First-principles data

GaP, doped with 10^17.4 cm⁻³ Be, grown at 1000 °C with anion share 0 and 10^−1.5 bar of hydrogen, annealed at 375 °C by VASP (PBEsol with hybrid band edges) -> log10 of the holes per cm³ 17.36, log10 of the compensating charge per cm³ 13.46, log10 of the solubility per cm³ 19.73, supersaturation -0.923 eV